First-principles data

Crystal; Symmetry; System; Theory; Remark; Result; experiment
tetragonal Cd4MgSe2Te3 (100) surface; #119; 4.5 Å film; vdW-DF; -; calculated minimum direct energy gap 2.085 eV; -
trigonal AlGaNP (11-20) surface; #156; 3.5 Å film; LDA; -; valence band maximum below the vacuum level 5.84 eV; -
monoclinic Ge2Hf3SiN8; #6; -; PET-MAD-S 1.6+D3(BJ) (machine-learned potential); -; volume 13.9 Å³/atom; -
tetragonal TiSnPb2O6 (100) surface; #87; 11.4 Å film; LAK; doubtful: it includes the strain energy of another functional's geometry; γ_surf 1.13 J/m2; -
tetragonal PdCoFe2 (110) surface; #123; 7.6 Å film; PET-OMat-S (machine-learned potential); -; γ_surf 1.99 J/m2; -
Mo2SSe3; P3m1; Sb substituting for Se (site 3 of 3), 1 in 12; PBE+D3(BJ); doubtful; "M_tot per cell 0.474 Bohr magnetons; highest spin moment of any atom 0.058 Bohr magnetons"; -
monoclinic WTiN2; #8; neutral vacancy on the Ti sublattice (VTi) (site 1 of 2), 24-atom cell; PBE; -; "mean radial displacement of the defect's first coordination shell (positive outward) 0.093 angstrom; maximum change in position of a host atom 0.169 angstrom"; -
cubic Ni4TaTi; #216; Zr-for-Ti substitution (ZrTi), 1 in 4; PBE; doubtful; "M_tot per cell 2.769 Bohr magnetons; highest spin moment of any atom 0.287 Bohr magnetons"; -
tetragonal SnPbCs2I6; #123; -; revPBE+D3(BJ); -; effective mass of electrons 0.11 m_e; -
orthorhombic FeZr3Sc3Te2; #38; -; MACE-MPA-0 (machine-learned potential); -; "Voigt–Reuss–Hill shear modulus 36.62 GPa; Young's modulus (Voigt–Reuss–Hill average) 94.48 GPa; ν (Hill average) 0.290; vL (polycrystal) 4.476 km/s; isotropic aggregate VS 2.434 km/s; elastic-constant Debye temperature TD 290.8 K"; -
trigonal ZnHgSeTe (11-20) surface; #156; 8.6 Å film; HSE03; -; calculated minimum direct energy gap 1.699 eV; -
rock-salt indium phosphide; -; -; revPBE; -; calculated bandgap energy 0.00 eV; InP (zinc blende, F-43m): band gap 1.34 eV (300 K)
monoclinic Bi3SbTe6; #8; neutral vacancy on the Te sublattice (VTe) (site 2 of 6), 30-atom cell, from the pure elements; PBEsol+D3(BJ); doubtful: it includes the strain energy of another functional's geometry; energy of formation 2.30 eV; -
trigonal MoNbN2; #156; neutral vacancy on the Mo sublattice (VMo) (site 2 of 2), 32-atom cell; PBE; -; "mean radial displacement of the defect's first coordination shell (positive outward) 0.029 angstrom; maximum change in position of a host atom 0.127 angstrom"; -
TiSSe; -; Bi-for-Se substitution (BiSe) in a sheet, 1 in 12; optB88-vdW; doubtful; workfunction 5.22 eV; -
In2AlSb3; I-4m2; (100) surface, 6.8 Å film; PBE+D3(BJ); -; electron affinity 4.43 eV; -